(111) tetragonal Zr$_{2}$Pt surface (I4/mcm) by DFT-r2SCAN -> surface energy 1.9 J/m²
CuInTe2 (I-42d) by r2SCANh -> magnetic moment 0.0 μB per atom
orthorhombic Ga$_{2}$AlN$_{3}$ (Cmc2$_{1}$), neutral gallium monovacancy by DFT-r2SCAN -> change of the net moment by a vacancy 3 μB
orthorhombic Ca$_{3}$Pt$_{4}$ZnAl$_{6}$ (Immm) by DFT-r2SCAN -> density 7.01 g/cm³, energy above competing phases 40 meV/atom, cohesive energy 4.62 eV/atom, states at Fermi level 0.44 per eV per atom
cubic Cd$_{2}$Zn (Fm-3m) by DFT-r2SCAN -> magnetic moment 0.0 μB per atom
rhombohedral Ni$_{5}$Cu$_{3}$ (R-3m) by DFT-r2SCAN (remark: the magnetic order is undecided) -> largest atomic moment 0.83 μB, magnetisation 0.46 T, size of the spin polarisation at Fermi level 65 %, lead of parallel spins over the best other order 1 meV per magnetic atom
hexagonal Li$_{18}$Ta$_{18}$CO$_{36}$ (P-6m2), treated as non-magnetic by DFT-r2SCAN -> density 9.41 g/cm³, cohesive energy 6.27 eV/atom
(10-12) hexagonal LaNiSb surface (P6$_{3}$/mmc), treated as non-magnetic by DFT-r2SCAN -> surface energy 0.9 J/m²
(11-1) monoclinic Sr$_{2}$(O$_{2}$)F$_{2}$ surface (C2/m) by DFT-r2SCAN -> surface energy 0.5 J/m²
(116) tetragonal Pt$_{7}$SnSi$_{2}$ surface (I4/mmm) by DFT-r2SCAN -> surface energy 1.5 J/m²
KInTe2 (I4/mcm), (100) surface, atoms: as cut by HSE06, as a correction to r2SCAN+rVV10 -> ionisation energy by HSE06 5.68 eV, electron affinity by HSE06 3.96 eV
cubic MgS$_{2}$ (Pa-3) by DFT-r2SCAN -> volume 19 Å³ per atom